DFT results

| Formula | System | Method | Remark | Lower limit of log10 of the uptake-rate ratio Cu(111)/SiO2 at 150 °C | Lower limit of log10 of the uptake-rate ratio Cu(111)/SiO2 at 250 °C | Lower limit of log10 of the uptake-rate ratio Cu(111)/SiO2 at 350 °C | Upper limit of log10(R_Cu(111)/R_SiO2) for uptake at 150 °C | Upper limit of log10(R_Cu(111)/R_SiO2) for uptake at 250 °C | Upper limit of log10(R_Cu(111)/R_SiO2) for uptake at 350 °C |
|---|---|---|---|---|---|---|---|---|---|
| bare Cu(111) as against amorphous SiO2 with 4.1 × 10¹⁴ OH/cm² | initial uptake of HfCl4 after the inhibitor hexafluoroacetylacetone (enol) (100 Pa; a full layer wherever it stays), precursor at 10 Pa | transition-state theory on optB88-vdW//r²SCAN+rVV10 (no better than guessing on published processes) | r2SCAN+rVV10 missed its lab check on sticking probabilities; first steps on ideal surfaces, not a film's selectivity; one patch of a glass that a learned potential made; the limits are for a further step that takes 1 s or no time; the slab has a lower form; this approach missed its lab check on selectivity; uptake on Cu(111) is rough | -10.3 | -9.6 | -10.5 | -5.6 | 0.0 | 0.0 |